a mean-field microkinetic model on rev-vdW-DF2 (worse than guessing on published processes) predicts that thermal ALD of NiSi on Ni/Si-terminated NiSi(010) (axes b < a < c) from Ni(iPr-amd)2, then SiH2I2 (doses: 10 Pa for 2 s then 100 Pa for 10 s, with 5 s purges, iPr-amd: N,N'-diisopropylacetamidinate) (remark: this model missed its lab check; growth from the precursor alone may be false; the precursor already loosens a ligand as it lands; the model has no sink for the precursor's carbon, so any that stays limits growth; some by-products' volatility is assumed; saturation is unsure, as dense layers rebuild the surface; no growth of NiSi, with solid C favoured; that may be false, as this functional puts deposition too far uphill) has a net Ni loading per cycle at T = 100 °C of 0.00 atoms/nm², a net Si loading per cycle at T = 100 °C of 0.00 atoms/nm², a net Ni loading per cycle at T = 200 °C of 0.00 atoms/nm² and a net Si loading per cycle at T = 200 °C of 0.017 atoms/nm².